Simulation summary

a-InGaZnO4 model prepared by cooling at 3 K/ps, O atom (bonded to 3 In and 1 Ga; 2.78 Å from the defect) at an O vacancy holding two H (charge +2; as one H on metal and a hydroxyl; the missing O was bonded to 3 Ga; nearest metals Ga at 1.6 Å, Ga at 2.1 Å, Ga at 2.7 Å, Ga at 2.9 Å and In at 3.4 Å)
functional: HSE06 on r2SCAN geometries
remark: such values missed their lab check; a learned potential made the glass; includes a lasting rearrangement of the glass
quadrupole coupling C_Q of ¹⁷O: 2.75 MHz

amorphous In-Ga-Zn oxide (In:Ga:Zn = 1:3:2), O atom (bonded to 1 In and 2 Ga; to 2 In and 2 Ga without the defect; 2.89 Å from the defect) at an O vacancy (charge +2; the missing O was bonded to 2 In, 1 Ga and 1 Zn; nearest metals In at 2.1 Å, Ga at 2.2 Å, Zn at 2.5 Å, Zn at 3.6 Å and In at 3.6 Å)
functional: LAK on r2SCAN geometries
remark: such values missed their lab check; a learned potential made the glass
quadrupole coupling C_Q of ¹⁷O: 6.31 MHz